Calculated properties

1. MnZn6CoN2 (space group I4/mmm): PBEsol (remark: doubtful) calculated Eg 0.00 eV
2. As2O3 (space group Pnma): rVV10 calculated Eg 2.29 eV; vs measured: As2O3 (monoclinic, P21/c): band gap 4.0 eV
3. NaLaHf2O6 (space group R3): HSE12s calculated Eg 6.09 eV
4. BaAu2O2 (space group I41/amd): LDA calculated Eg 1.37 eV
5. RbKTl2Au4Te4 (space group C2/m): HSE03 calculated Eg 0.00 eV
6. ScInN2 (space group Pmm2): PBEsol calculated Eg 1.37 eV
7. HgF (space group I4/mmm), under 4 GPa: revM06 calculated Eg 3.11 eV
8. SnSi5 (space group P3m1): r2SCAN calculated Eg 0.22 eV
9. Al3PSb2 (space group I-4m2), +0.5% (110) biaxial strain: r2SCAN calculated Eg 1.16 eV
10. Y5InN6 (space group P2/m), +2.4% (010) biaxial strain: HSE06 calculated Eg 1.55 eV
11. AgC2S2O6F6 (space group P-1): r2SCAN calculated Eg 0.00 eV
12. orthorhombic GeS (space group Pnma): LDA (remark: doubtful: it relaxed to a cell whose proportions differ from the given one's by over 8%) calculated Eg 0.64 eV; vs measured: band gap 1.65 eV
13. GeNb3C3Sn (space group Pmm2), +1.5% biaxial (001) strain at constant perpendicular cell length: LDA calculated Eg 0.00 eV
14. MgMoN2 (space group P63mc): HSE06 calculated Eg 0.88 eV
15. K3VO8 (space group I-42m): DD-RSH-CAM calculated Eg 6.21 eV
16. ReB3 (space group R-3m): PBEsol calculated Eg 0.00 eV